Formula; Space group; Functional; E_hull [meV per atom]; Cohesive energy [eV atom⁻¹]; Crystallographic density Dx [g/cm3]
Rb3ClF2; Immm; r2SCAN+rVV10; 37; 3.60; 3.37